First-principles data

InSe(0001) [P-6m2] with a trigonal CaMg2Sb2(0001) overlayer
functional: r²SCAN+rVV10 with HSE06 band edges
VBM of CaMg2Sb2 relative to InSe: 1.44 eV
CBM of CaMg2Sb2 relative to InSe: 1.52 eV